According to r2SCAN, the chlorine-on-oxygen substitutional defect in InGaZnO4 (amorphous, low density, 5.24 g/cm³) (remark: a learned potential made the glass; not checked against measurements; some of its traps are shallow in r2SCAN, and may ionise in a larger cell) has a σ[ε(+1/-1)], site-to-site of 0.19 eV. At the r²SCAN+rVV10 level, a surface In atom (bonded to 5 O, and to N of the adsorbate; 1.2 Å below the adsorbate-free surface's top heavy atom) beside intact adsorbed SiMe3(NMe2) on uncovered (111) face of In2O3 in its bixbyite form (at a coverage of 0.56/nm²) shows a length of the shortest indium–oxygen bond of 2.13 angstrom, a largest bond length d(In–O) of 2.23 angstrom and an In–N bond length to the adsorbate of 2.44 angstrom. According to r2SCAN, a near-interface V_O for SiO2 on polar 4H-SiC faces, model 3 (5.3 Å into the amorphous SiO2 from interface 1, the Si face, (0001), of 4H-SiC against SiO2, at a site bonded to 2 Si, Fermi level at the VBM of 4H-SiC, against O2 molecules) (remark: one site in one model; not converged with the cell's size; not checked against measurements) has an E_f (q = +2) of 4.86 eV. At the r²SCAN ΔSCF on HSE06 geometries level, an N atom (bonded to 4 Si at 1.84 to 2.01 Å; 4.4 Å from the defect's centre; 5.3 Å into the amorphous Si3N4 from the other interface) at an N vacancy (charge +1; 6.2 Å into the amorphous Si3N4 from the interface) in a stack of SiO2 on the Si3N4 substrate (remark: atoms' shifts narrowly missed their lab check; one small model of the interface) shows an EB − ⟨EB⟩ for N 1s (average taken inside the amorphous Si3N4 without the defect) of 1.93 eV. According to RPBE//r²SCAN+rVV10, the etch step (*Ge)(*GeH)(*Si)SiH → the surface without it + SiH2(g) (SiH2 leaving, with its neighbour's H) on hydrogen-passivated Si0.5Ge0.5(100)-2×1 surface with a single H bonded to every dimer atom (at the Si that starts bonded to H at 1.49, Si at 2.36, Ge at 2.40 and Ge at 2.45 Å, whose 2.40 Å bond breaks, whose 2.36 Å bond breaks, whose 2.45 Å bond breaks, 1.22 nm² cell) (remark: r2SCAN+rVV10 missed its lab check on desorption; for the first to leave a perfect terrace; one random arrangement of the alloy; other bonds change too) has a reaction energy to separated products of 4.43 eV. At the rev-vdW-DF2 level, an ordered monolayer of the phosphonic acid C11H23O3P (R-PO(OH)2 → RPO3H* + H*, R = undec-10-enyl, H* on a surface anion) on bare monoclinic ZrO2(-111) (4.51 molecules per nm², 2 per cell) (remark: this kind of calculation missed its lab check; a proton has passed between the heads, so the equation gives their average form) shows a SAM thickness (uncoated surface's top atom to molecules' top atom, H atoms excluded) of 15.5 angstrom. At the ωB97M-V/SMD//B3LYP-D4 level, the aqueous cleavage of the Si-O bond of Si(OPO(OH)2)(OSiH3)2-OSiH3 (a cluster model of SiO2) by HF2⁻ (3 extra explicit H2O, [etchant] = 1 M, associative pathway) (remark: this method missed its lab check) shows a Gibbs free energy of the first intermediate (adduct) relative to the separated reactants at 25 °C of -6.2 kJ/mol. At the HSE06 on r²SCAN geometries level, an O atom (bonded to 1 Ga and 2 Zn; 3.87 Å from the defect) at interstitial H (charge -1; as a hydroxyl; nearest metals Ga at 2.4 Å, Zn at 2.5 Å, Zn at 2.5 Å, Ga at 2.8 Å and Ga at 3.0 Å) in amorphous oxide of Ga and Zn in the atomic ratio 1:1 (remark: such values missed their lab check; a learned potential made the glass; metals trap two of the electrons) shows a ¹⁷O quadrupole coupling constant (C_Q) of 5.57 MHz. At the G0W0@ωB97X-D3(BJ)//ωB97X-D3(BJ) level, gaseous SnH3(SiMe3) (name: trihydrido(trimethylsilyl)tin) (remark: not checked against measurements) shows a BE of occupied level 8 (levels counted from the highest, degeneracies grouped) of 16.9 eV, a BE of occupied level 9 (levels counted from the highest, degeneracies grouped) of 22.2 eV and a BE of occupied level 10 (levels counted from the highest, degeneracies grouped) of 23.1 eV. According to HSE06 on r²SCAN+rVV10 geometries, polar orthorhombic (Pca21) ZrO2 with Gd on 12.5% of the cation sites and compensating vacancies on 3.12% of the O sites ((001) film at +2% biaxial strain, one quasi-random Zr28Gd4O62 cell, lowest unconstrained path found for polarization reversal in 32 formula units) (remark: a more distorted form of the stress-free polar phase is lower; 4f levels left out) has a computed bandgap (at the transition state) of 4.91 eV. According to r²SCAN+rVV10, the reaction PH3(g) → PH2* + H* (dissociative adsorption) at two atoms of one trimer (bare As and bare As) on clean InAs(111)B-2×2 (1.92 nm² cell) (remark: other bonds change too) has a ΔE_ZPE of the product state, referenced to the separated reactants of 0.03 eV. According to ωB97X-D3(BJ), an intermediate of the gas-phase ligand exchange Ni(acac)2 + AlH(CH3)2 → NiH(acac) + Al(acac)(CH3)2 (triplet, with both the old and the new bonds; acac: acetylacetonate) (remark: a ground state's spin is unsure) has a ΔS(298 K, 1 bar) relative to separated reactants of -189.6 J/(mol K). According to r²SCAN ΔSCF on r²SCAN+rVV10 geometries, a C atom (bonded to 3 H and O; one of 3 alike) of intact adsorbed PO(OMe)3 on bare Cu(111) (coverage 1.14 per nm²) (remark: its lab check passed, but had no case like this; the hole is probably overscreened in this small cell) has an EB(C 1s) (EF = 0, calibrated to one experimental line) of 287.40 eV. At the PBEsol on rescaled r²SCAN geometries level, a pair of substitutional copper (replacing ruthenium) and interstitial carbon atoms in cubic ruthenium aluminide (RuAl) in Pm-3m (CsCl prototype, 108-site supercell, pair distance 4.70 Å, 1 common host neighbour, C coordinated by 2 Al and 4 Ru) (remark: not checked against measurements) shows a binding energy (positive for attraction) of -0.070 eV. According to r2SCAN, a Co_Si center in orthorhombic iridium monosilicide (IrSi) in Pnma has a Bader charge on Co of 0.47 e, a magnetic moment on the Co atom of 2.11 Bohr magnetons, a trace of the relaxation volume tensor of 0.4 Å³, a nearest Co–Ir separation of 2.51 angstrom and a nearest Co–Si separation of 2.56 angstrom. At the level of a collision-limit estimate on CCSD(T)//PBE0-D3(BJ), the gas-phase reaction Ga(allyl) → Ga + allyl (remark: not checked against measurements; the program warned about an electronic state) shows a maximum possible log10 k∞ at 400 °C, k∞ in s⁻¹ of -1.0. At the r²SCAN on r²SCAN+rVV10 geometries level, intact adsorbed Zr(NMe2)4 on clean (001)-oriented C54 TiSi2 surface (at a coverage of 0.64/nm²) (remark: the thin slab distorts; the surface is metastable, as it has a lower form; a bond of the surface opens) shows a Φ_(surface+adsorbate) of 3.11 eV. According to LDA, Sr/Ta co-substituted Pca2₁ HfO2 (Sr on 3.12% of cation sites, Ta on 6.25% of cation sites) (σ = 0, Hf29Ta2SrO64 SQS (one configuration), homogeneous P reversal through P4_2/nmc) (remark: the same calculation in r2SCAN+rVV10 missed its lab check; real films switch at far lower fields) has an intrinsic Ec from the steepest slope of the path (forward) of 16.2 MV/cm and an intrinsic coercive field from the maximum slope of the switching path, backward of 16.6 MV/cm. According to optB88-vdW//rev-vdW-DF2, the reaction Ir(CH2CHCH2)3(g) + 21/2 chd(g) → Ir(s) + 21/2 C6H6(g) + 9 CH4(g) (chd: 1,3-cyclohexadiene) (remark: this method missed its lab check, putting depositions too far uphill) has a reaction energy (electronic) of -13.05 eV, a free energy change of the reaction at 200 °C, 1 bar of each gas of -18.31 eV, a free energy change of the reaction at 300 °C, 1 bar of each gas of -19.29 eV and a free energy change of the reaction at 400 °C, 1 bar of each gas of -20.27 eV. According to transition-state theory on rev-vdW-DF2//r²SCAN+rVV10, the reaction O-SiHCl2* + O3 → O-SiCl2(OOOH)* (oxidant's insertion; following O-H* + SiHCl3 → O-SiHCl2* + HCl; the grafted Si is bonded to one O of the surface) on OH-terminated α-cristobalite SiO2(101), 4.9 single SiOH/nm² (A = 1.63 nm² per surface cell) (remark: not checked against measurements; its electronic state is in doubt; one determinant describes ozone poorly) has a log₁₀ of the rate of crossing the barrier from the gas, per free site, in s⁻¹, at p = 1 Torr and T = 100 °C of 0.4, a log₁₀ of the rate of crossing the barrier from the gas, per free site, in s⁻¹, at p = 1 Torr and T = 200 °C of 0.7, a log₁₀ of the rate of crossing the barrier from the gas, per free site, in s⁻¹, at p = 1 Torr and T = 300 °C of 1.0, a log₁₀ of the rate of crossing the barrier from the gas, per free site, in s⁻¹, at p = 1 Torr and T = 400 °C of 1.2, a log10(k/s⁻¹) from the adsorbed state at 100 °C of 7.9 and a log10(k/s⁻¹) from the adsorbed state at 200 °C of 8.7. At the HISS level, interstitial H near the interface of Al2O3 on cation-terminated In0.5Ga0.5As(001) (4.4 Å into the amorphous Al2O3 from interface 1, the upper cation-terminated (001) face of In0.5Ga0.5As against Al2O3, bonded to 1 O at charge +1, bonded to 1 Al at charge -1, Fermi level at the VBM of In0.5Ga0.5As, against H2 molecules) (remark: one site in one model; not converged with the cell's size; its depth differs with its charge; not checked against measurements) shows an E_f (q = +1) of -1.60 eV. According to BEEF-vdW on rescaled rev-vdW-DF2 geometries, inward diffusion of F at the Ni/Si-terminated NiSi(111) surface (axes b < a < c, 1.3 F atoms/nm², from its most stable site on the surface to that up to 2.15 Å deep) (remark: not checked against measurements; a whole plane shifted sideways, so it may depend on the slab's size; the saddle leads to a state with a displaced host atom) has an Ea (overall, without ZPE) of 3.56 eV. According to RPA@PBEsol//r²SCAN+rVV10, MoF6 adsorbed on aminated monoclinic HfO2(001), with 3.8 bridging NH2 and 3.8 bridging OH per nm² (adsorbed without dissociation, 0.95/nm²) (remark: not checked against measurements; the surface is metastable, as it has a lower form; at best metastable, as a reacted form is lower in r2SCAN+rVV10) has an adsorption energy E_ads (negative = exothermic) of -1.13 eV. According to r²SCAN with HSE06 band edges, interstitial F in ZrSiO4 in I41/amd (in the growth that favours it most, with chemical potentials relative to the elements of -2.75 eV for F) (remark: a lower state may be missing; not checked against measurements) has a formation energy (charge 0, Fermi level at VBM) of 4.10 eV, a formation energy (charge -1, Fermi level at VBM) of 5.84 eV and a defect formation energy at mid-gap of 2.62 eV. At the rev-vdW-DF2 level, the band of the O-C stretch of CH bonded to two C and O (mixed with the C-C stretch of CH3 bonded to C; rock of CH3 bonded to C; one mode per cell) at the reacting site after the step AlMe2(OiPr) → AlMe(OiPr)* + Me* on adsorbate-free Ru(0001) (in-plane cell area of 1.0 nm²) (remark: the product may have lower forms) shows a mean length of the bonds involved in the stretch of 1.448 angstrom. According to r²SCAN on HSE06 geometries, the Al_Si-Al_Si associate in 4H-silicon carbide (4H polytype, charge -1, spin 1/2, on the hexagonal site of Si and the hexagonal site of Si, about Cs symmetry, nucleus: C with 2 Si at 1.83 to 1.84 Å and 2 Al at 2.00 Å, with the most spin) (remark: in a test radical the isotropic part was over 25% off the all-electron value) has a ¹³C isotropic hyperfine parameter a_iso of 38.9 MHz and a dipolar ¹³C hyperfine coupling constant T (A∥ = a_iso + 2T) of 29.9 MHz. According to r2SCAN, S on Ge's site at the perfect screw dislocation in Ge in Fd-3m (Burgers vector 1/2⟨110⟩, line along ⟨110⟩, core structure: glide set, reconstructed with a double period, one defect per 16.1 Å of line) (remark: this method missed its lab check in Si; the clean core has a lower form, which was corrected for; the clean dislocation would itself be charged) has a binding energy to the dislocation, positive if they attract, Fermi level 48% of the way up the gap, charge 0 at the core and +1 in the bulk of 1.55 eV. At the harmonic transition-state theory on RPBE//rev-vdW-DF2 level, the reaction Rh(acac)(cod)* → Rh(acac)* + cod* on Rh(211) precovered with 7.9 NH per nm² (1.78 nm² cell, acac: acetylacetonate, cod: 1,5-cyclooctadiene) (remark: the surface itself rearranges; the path may rise further; only an estimate, as no saddle converged; may be too fast, as any rise to the separated fragments isn't counted) shows a log10(sr) at 300 °C, with sr the reactive sticking coefficient without blocking by the layer of -28.6. According to r²SCAN+rVV10, a shorted FeCAP made of (001)-oriented Pca21 Hf0.5Zr0.5O2 and Mo(110) electrodes (bcc molybdenum constrained to the film's in-plane cell, ordered alloy 8 cationic layers thick held at +2% biaxial strain, one domain, sharp interfaces, polarization defined against the cubic fluorite parent) (remark: the same calculation in HSE06 missed its lab check) has an electron injection barrier at the electrode to which the polarization points of 1.58 eV. According to r2SCAN, O-vacancy defect near the interface of an amorphous Hf0.5Zr0.5O2 film on amorphous SiO2 (0.3 Å into the amorphous Hf0.5Zr0.5O2 from interface 1, total charge +2, reaction: H in the O vacancy + H on a nearby anion → the vacancy + H2) (remark: one path at one site in one model; may include a change elsewhere in the stack; more than one step, with one saddle converged; only H's modes are counted; not checked against measurements) has a forward-barrier shift from zero-point motion with hydrogen of -0.110 eV, a zero-point energy of the transition state minus that of the reactant state, with deuterium of -0.077 eV, a change in reverse barrier height due to zero-point energy, H case of 0.031 eV, a ΔZPE of the reverse barrier with deuterium of 0.022 eV, a zero-point energy contribution to ΔE of reaction, with hydrogen of -0.141 eV and a zero-point vibrational energy (ZPVE) correction to the energy of reaction, deuterium case of -0.099 eV. According to r²SCAN+rVV10, a wurtzite-type AlN(0001) layer contacted on both sides by grounded NiAl(110) electrodes (8 cation planes thick, CsCl-type NiAl strained to fit the film, abrupt single-domain model, polarized from bottom to top, with one N moved from the film's outermost layer into the electrode at the bottom interface, one per 42 Å², neutral cell, planes counted from the interface that the polarization points away from) (remark: not checked against measurements; the electrode is strained by up to 6.0%; an electrode reconstructed) has a layer-resolved out-of-plane cation–anion polar shift (cation layer 2) of 0.58 angstrom, a layer-resolved out-of-plane cation–anion polar shift (cation layer 3) of 0.59 angstrom, a layer-resolved out-of-plane cation–anion polar shift (cation layer 4) of 0.59 angstrom, a layer-resolved out-of-plane cation–anion polar shift (cation layer 5) of 0.59 angstrom, a layer-resolved out-of-plane cation–anion polar shift (cation layer 6) of 0.59 angstrom and a layer-resolved out-of-plane cation–anion polar shift (cation layer 7) of 0.59 angstrom. According to PBEsol on HSE06 geometries, C on O's site next to Ca on Ga's site in beta-Ga2O3 in C2/m (charge 0, spin 1/2, on the O site with 3 Ga at a mean 1.91 Å and the Ga site with 6 O at a mean 2.00 Å, about C1 symmetry, nucleus: Ga with 5 O at 1.99 to 2.08 Å and 1 C at 2.06 Å, 2.06 Å from the atom with the most spin) has a ⁶⁹Ga quadrupole coupling constant of -25.1 MHz and a Voronoi atomic spin population ρ of 0.009 electrons.